Calculated properties

Within vdW-DF-cx, the (010) ScAl₅N₆ surface [C2/m, monoclinic] (film 4.4 angstroms in thickness) (remark: doubtful: it includes the strain energy of another functional's geometry) is found to have a surface energy of 4.0 J/m2.
the (001) fcc Ir surface (film 9.6 angstroms in thickness) was studied in MACE-MPA-0 (machine-learned potential), where its surface energy equals 2.9 J/m2.
Within DFT (PBEsol), a Cu atom occupying a Co lattice site in PdCoSi₄ [P4/mmm, tetragonal] (Cu doping level: 25%) is found to have a D(E) averaged from about 0.4 eV below to about 0.4 eV above E_F of 0.294 states/eV per atom.
MgSn₂GeO₄ [Pm, monoclinic] was studied in DFT (LDA) (remark: doubtful: it includes the strain energy of another functional's geometry), where its heat of formation equals -1.8 eV atom⁻¹.
Within DFT (PBE), a neutral Sn interstitial in wurtzite SnC [P63mc] (36-atom cell, C-rich) is found to have a formation energy of 7.1 eV.
A Ge atom occupying an Al lattice site in TiNbRu₄Al₂ [R-3m, rhombohedral] (1 of 8 replaced) was studied in r2SCAN+D3(BJ)+SOC (remark: doubtful: it includes the strain energy of another functional's geometry), where its energy of substitution equals 0.2 eV.
A neutral Os-on-As antisite in LaOs4As12 [Im-3] (34-atom cell, from the pure elements) was studied in DFT (r2SCAN), where its formation energy equals 2.5 eV.
Within DFT (PBEsol), the (100) CaMnSi surface [P4/nmm, tetragonal] (film 5.8 angstroms in thickness) is found to have a mean nearest-neighbor separation of 2.529 Å, a slab thickness between the outermost nuclei of 4.491 Å and a minimum interatomic distance of 2.300 Å.
the (110) RuCuAl surface [F-43m, cubic] (film 4.0 angstroms in thickness) was studied in DFT (PBEsol), where its surface energy equals 1.5 J/m2.
the (11-20) ordered Mg₀.₅Zn₀.₅Te surface [P3m1, trigonal] (film 11.2 angstroms in thickness) was studied in r2SCAN+rVV10, where its electron affinity χ equals 3.3 eV.
A two-dimensional crystal of NbWTe₄ [Pmn2₁, orthorhombic] (2L) was studied in PBE+D3(BJ), where its mean nearest-neighbor separation equals 2.761 Å, its thickness between the outermost atoms equals 10.94 Å and its mean spacing of neighbouring layers equals 6.722 Å.
the (100) ordered Sn₀.₅Ge₀.₅O₂ surface [Pmn2₁, orthorhombic] (film 9.2 angstroms in thickness) was studied in DFT (PBE), where its electron affinity χ equals 6.1 eV.
Within DFT (LDA), neutral antisite S on the W sublattice (next to 6 S) in ordered WS₁.₅Se₀.₅ [P3m1, trigonal] (periodic cell with 24 atoms) is found to have a calculated maximum bandgap in the neighbourhood of the Fermi energy of 0.366 eV and a calculated E_gap (HOMO-LUMO) of 0.000 eV.
Within PET-OMAD-S (machine-learned potential), GaAlInB₅N₈ [Pm, monoclinic] is found to have a bulk modulus K of 232 GPa.
Within HSE06+D3(BJ), a sheet of Zn2PI [R3m] (2 layers) (remark: doubtful) is found to have an ionization potential (IP) of 4.4 eV.
A neutral Al-site vacancy in Ba₂AlTaO₆ [Fm-3m, cubic] (relative to the pure elements, supercell of 40 atoms) was studied in MACE-MPA-0+D3(BJ) (machine-learned potential), where its formation energy equals 11.5 eV.